First-principles data

formula	space group	system	functional	remark	result
CoAsS	#31	-	r2SCAN meta-GGA	without LO-TO splitting	highest Γ-point phonon frequency 391 cm⁻¹
Ga2CS	I-42d	-2.4% biaxial strain in the (100) plane	PBEsol+D3(BJ)	-	volume per atom 15 Å³ per atom
MgZn2S2Te	#44	-2.4% [100] uniaxial strain	PET-OMAD-S (machine-learned potential)	-	volume per atom 23 Å³ per atom
Pd3Ge	Pm-3m	-	revTPSS	-	volume per atom 14 Å³ per atom
MnTiF6	Fm-3m	+2% uniaxial strain along [111], other dimensions held	MS-B86bl	-	net magnetic moment μ 0.6 μ_B/atom
Ta3NbW4	#65	-	HSE06 hybrid DFT	-	near-Fermi-level density of states (DOS, window half-width ≈ 0.2 eV) 0.624 states/eV per atom
Pt3TeS3Se2	#156	-	vdW-DF2	-	volume per atom 24 Å³ per atom
VMo2W3	#123	keeping the VNb2W3 lattice	DFT (PBEsol)	-	theoretical E_g 0.0 eV
La2InGa	#123	-	rev-vdW-DF2	-	near-Fermi-level density of states (DOS, window half-width ≈ 0.2 eV) 0.653 states/eV per atom; average v_F 3.120 10⁵ m/s
TaTi2C	P63/mmc	-	MACE-MPA-0 (machine-learned potential)	doubtful: the cell is unstable against strain in DFT	bulk modulus B 182 GPa
YRuCu	Imma	-	N12	-	near-Fermi-level density of states (DOS, window half-width ≈ 0.2 eV) 0.640 states/eV per atom
ZrIrBi	#216	-	HSE12	-	theoretical E_g 1.1 eV